compound & space group & theory & E$_{g}$^dir − E$_{g}$ (DD-r2SCANH) [eV] \\
\hline
tetragonal CaWO$_{4}$ & - & DD-r2SCANH with spin-orbit coupling & 0.00 \\
Te$_{6}$BrCl$_{2}$ & Cm, no. 8 & DD-r2SCANH with spin-orbit coupling & 0.05 \\
B2 CsI & - & DD-r2SCANH with spin-orbit coupling & 0.00 \\
Y(OH)F$_{2}$·H$_{2}$O & C2/m, no. 12 & DD-r2SCANH with spin-orbit coupling & 0.00 \\
Hg2TeO3 & Pma2 & DD-r2SCANH with spin-orbit coupling & 0.18 \\
Cs$_{2}$CaBr$_{4}$ & P4/mmm, no. 123 & DD-r2SCANH with spin-orbit coupling & 0.00 \\
NaMg3InTe5 & C2221 & DD-r2SCANH with spin-orbit coupling & 0.00 \\
SrCaO$_{2}$ & I4$_{1}$/amd, no. 141 & DD-r2SCANH with spin-orbit coupling & 0.00 \\